compound	space group	case	functional	result
iridium diboride	#59	(110) slab	BEEF-vdW, on RPBE's structures	BEEF-vdW hydrogen adsorption energy E<sub>ads</sub> -0.60 eV; BEEF-vdW adsorption energy of CO -1.19 eV; BEEF-vdW adsorption energy difference E<sub>ads</sub>(H) − E<sub>ads</sub>(CO) 0.59 eV
NaBa<sub>3</sub>O	#194	(10-10) slab, slab: large	BEEF-vdW, on RPBE's structures	BEEF-vdW hydrogen adsorption energy E<sub>ads</sub> -0.65 eV
Nb3CP	Cmcm	(130) surface	BEEF-vdW, on RPBE's structures	BEEF-vdW hydrogen adsorption energy E<sub>ads</sub> -0.76 eV
epsilon-copper(I) antimonide	-	(001) slab	BEEF-vdW, on RPBE's structures	BEEF-vdW hydrogen adsorption energy E<sub>ads</sub> -0.10 eV; BEEF-vdW adsorption energy of OOH 3.59 eV; BEEF-vdW adsorption energy difference E<sub>ads</sub>(H) − E<sub>ads</sub>(OOH) -3.69 eV